DFT results

Task: estimate the DFT-r2SCAN result for Ba3Au2Ge2 (#71).
Answer: interband ε2 (0.5 eV) 38, interband ε2 (0.75 eV) 18, interband ε2 (1 eV) 16, interband ε2 (1.25 eV) 14, interband ε2 (1.5 eV) 13 and interband ε2 (2 eV) 12

Q: What does DFT-r2SCAN give for Pt3GaB (#155)?
A: The interband ε2 (3 eV) is 12 and the interband ε2 (5 eV) is 7.8.

Q: What does r2SCAN+rVV10 give for SrCa3Ni (#31)?
A: The interband ε2 (0.5 eV) is 78, the interband ε2 (0.75 eV) is 51, the interband ε2 (1 eV) is 33, the interband ε2 (1.25 eV) is 20, the interband ε2 (1.5 eV) is 12 and the interband ε2 (2 eV) is 7.4.

Task: estimate the DFT-r2SCAN result for Y5IrSe4 (#139).
Answer: interband ε2 (3 eV) 6.7 and interband ε2 (5 eV) 7.9

Task: estimate the DFT-r2SCAN result for Hf2ZrAg (#123).
Answer: interband ε2 (0.5 eV) 76, interband ε2 (0.75 eV) 47, interband ε2 (1 eV) 40, interband ε2 (1.25 eV) 32, interband ε2 (1.5 eV) 32 and interband ε2 (2 eV) 26

Q: What does DFT-r2SCAN give for CaRhAl (Pnma)?
A: The interband ε2 (0.5 eV) is 54, the interband ε2 (0.75 eV) is 48, the interband ε2 (1 eV) is 35, the interband ε2 (1.25 eV) is 29, the interband ε2 (1.5 eV) is 20 and the interband ε2 (2 eV) is 22.

Q: What does r2SCAN+rVV10 give for BiSc6Te5 (#12)?
A: The interband ε2 (3 eV) is 7.8 and the interband ε2 (5 eV) is 8.9.

Q: What does DFT-r2SCAN give for Pd6Ag5Bi (Immm)?
A: The interband ε2 (3 eV) is 9.1 and the interband ε2 (5 eV) is 5.0.

Q: What does DFT-r2SCAN give for Mn3Fe5 (Cmmm)?
A: The interband ε2 (0.5 eV) is 77, the interband ε2 (0.75 eV) is 64, the interband ε2 (1 eV) is 44, the interband ε2 (1.25 eV) is 37, the interband ε2 (1.5 eV) is 29 and the interband ε2 (2 eV) is 26.

Task: estimate the DFT-r2SCAN result for BaScGa (#129).
Answer: interband ε2 (3 eV) 12 and interband ε2 (5 eV) 5.2

Q: What does DFT-r2SCAN give for Ni2CuGa2 (P4/mbm)?
A: The interband ε2 (0.5 eV) is 32, the interband ε2 (0.75 eV) is 20, the interband ε2 (1 eV) is 15, the interband ε2 (1.25 eV) is 12, the interband ε2 (1.5 eV) is 15 and the interband ε2 (2 eV) is 20.

Task: estimate the DFT-r2SCAN result for Y8ZnSe4S3 (#166).
Answer: interband ε2 (0.5 eV) 53, interband ε2 (0.75 eV) 37, interband ε2 (1 eV) 22, interband ε2 (1.25 eV) 15, interband ε2 (1.5 eV) 10 and interband ε2 (2 eV) 6.5

Q: What does DFT-r2SCAN give for Dy3Ru2Ge3 (#63)?
A: The interband ε2 (3 eV) is 13 and the interband ε2 (5 eV) is 8.6.

Q: What does DFT-r2SCAN give for MnAu5Zn4 (#123)?
A: The interband ε2 (3 eV) is 10 and the interband ε2 (5 eV) is 4.4.

Task: estimate the DFT-r2SCAN result for SrCuGa3 (#107).
Answer: interband ε2 (3 eV) 12 and interband ε2 (5 eV) 5.3

Task: estimate the DFT-r2SCAN result for La5B2N6 (#12).
Answer: interband ε2 (3 eV) 4.1 and interband ε2 (5 eV) 6.1

Task: estimate the DFT-r2SCAN result for Hf3Zr2Mn (#65).
Answer: interband ε2 (0.5 eV) 64, interband ε2 (0.75 eV) 53, interband ε2 (1 eV) 37, interband ε2 (1.25 eV) 31, interband ε2 (1.5 eV) 28 and interband ε2 (2 eV) 23

Task: estimate the DFT-r2SCAN result for LaZnGe (#194).
Answer: interband ε2 (0.5 eV) 3.7, interband ε2 (0.75 eV) 39, interband ε2 (1 eV) 14, interband ε2 (1.25 eV) 14, interband ε2 (1.5 eV) 22 and interband ε2 (2 eV) 20

Task: estimate the DFT-r2SCAN result for ZrRhSn (#189).
Answer: interband ε2 (0.5 eV) 14, interband ε2 (0.75 eV) 11, interband ε2 (1 eV) 21, interband ε2 (1.25 eV) 25, interband ε2 (1.5 eV) 20 and interband ε2 (2 eV) 24

Task: estimate the DFT-r2SCAN result for Pd2InGa (#123).
Answer: interband ε2 (0.5 eV) 27, interband ε2 (0.75 eV) 11, interband ε2 (1 eV) 6.2, interband ε2 (1.25 eV) 7.3, interband ε2 (1.5 eV) 8.6 and interband ε2 (2 eV) 12

Q: What does DFT-r2SCAN give for Hf3ZrCo4 (#166)?
A: The interband ε2 (0.5 eV) is 20, the interband ε2 (0.75 eV) is 22, the interband ε2 (1 eV) is 20, the interband ε2 (1.25 eV) is 14, the interband ε2 (1.5 eV) is 11 and the interband ε2 (2 eV) is 15.

Q: What does DFT-r2SCAN give for Ca3IrAl3Si2 (#189)?
A: The interband ε2 (3 eV) is 12 and the interband ε2 (5 eV) is 7.3.

Q: What does DFT-r2SCAN give for Fe2Co5Ir (#139)?
A: The interband ε2 (0.5 eV) is 90, the interband ε2 (0.75 eV) is 56, the interband ε2 (1 eV) is 46, the interband ε2 (1.25 eV) is 31, the interband ε2 (1.5 eV) is 25 and the interband ε2 (2 eV) is 21.

Task: estimate the DFT-r2SCAN result for TlCuSn2S4 (Cmcm).
Answer: interband ε2 (0.5 eV) 28, interband ε2 (0.75 eV) 32, interband ε2 (1 eV) 23, interband ε2 (1.25 eV) 14, interband ε2 (1.5 eV) 8.8 and interband ε2 (2 eV) 4.4

Task: estimate the r2SCAN+rVV10 result for Nb2NiS5 (Cmcm).
Answer: interband ε2 (3 eV) 6.5 and interband ε2 (5 eV) 10

Q: What does DFT-r2SCAN give for CaIr2Zn5 (#71)?
A: The interband ε2 (0.5 eV) is 75, the interband ε2 (0.75 eV) is 29, the interband ε2 (1 eV) is 19, the interband ε2 (1.25 eV) is 18, the interband ε2 (1.5 eV) is 19 and the interband ε2 (2 eV) is 19.

Task: estimate the DFT-r2SCAN result for Hf4SnC2Te (P-6m2).
Answer: interband ε2 (3 eV) 12 and interband ε2 (5 eV) 11

Q: What does DFT-r2SCAN give for La2Al3Si (Pmm2)?
A: The interband ε2 (3 eV) is 15 and the interband ε2 (5 eV) is 9.2.

Task: estimate the DFT-r2SCAN result for Zr2Co (#12).
Answer: interband ε2 (3 eV) 19 and interband ε2 (5 eV) 9.2

Task: estimate the DFT-r2SCAN result for CaAuSn2 (#63).
Answer: interband ε2 (3 eV) 19 and interband ε2 (5 eV) 4.6

Task: estimate the DFT-r2SCAN result for Sc2Rh5ZnGe2 (P4/mbm).
Answer: interband ε2 (0.5 eV) 73, interband ε2 (0.75 eV) 55, interband ε2 (1 eV) 39, interband ε2 (1.25 eV) 36, interband ε2 (1.5 eV) 28 and interband ε2 (2 eV) 19

Q: What does DFT-r2SCAN give for ScRh6SiP3 (#174)?
A: The interband ε2 (0.5 eV) is 60, the interband ε2 (0.75 eV) is 31, the interband ε2 (1 eV) is 27, the interband ε2 (1.25 eV) is 25, the interband ε2 (1.5 eV) is 25 and the interband ε2 (2 eV) is 20.